DFT results

Formula	Space group	Case	Functional	Remark	Result
ordered Zr0.5Ti1.5Ru	P4/mmm, tetragonal	-	r2SCAN meta-GGA	-	lattice parameter a 3.086 Å; c-axis lattice parameter 10.18 Å
KNaCu2Te2	P-3m1, trigonal	-	DFT (PBEsol)	-	mean atomic volume 25.5 Å3/atom
Zr4V3N7	R3m, rhombohedral	S substituting for N (S_N) (site 7 of 7), dopant: S, 14.3%	r2SCAN meta-GGA	doubtful: the cells may be in different spin or electronic states, so their differences needn't come from the stated change	near-Fermi-level density of states (DOS, window half-width ≈ 0.4 eV) 0.540 states/eV per atom; net μ_spin per cell 5.502 μ_B
BaSiF6(110)	Fm-3m, cubic	film thickness 6.0 Å	DFT (PBEsol)	-	ionization potential 7.93 eV
Ti4C3Ge MAX phase	-	In substituting for Ge (In_Ge), dopant: In, 25%	AM05	-	near-Fermi-level density of states (DOS, window half-width ≈ 0.4 eV) 0.282 states/eV per atom
TiTe	P4/nmm, tetragonal	2D sheet, 2 layers thick	r²SCAN+D3(BJ)	-	electron work function 3.82 eV
WOBr2I2	C2/m, monoclinic	Te substituting for Br (Te_Br), 1 out of 10	HISS	-	near-Fermi-level density of states (DOS, window half-width ≈ 0.4 eV) 0.216 states/eV per atom
Ag8Cu(001)	P-1, triclinic	film thickness 12.2 Å	r2SCAN meta-GGA	-	average nearest-neighbor distance ⟨dNN⟩ 2.764 Å; distance between the top and bottom atomic planes of the slab 11.18 Å; shortest interatomic contact 2.671 Å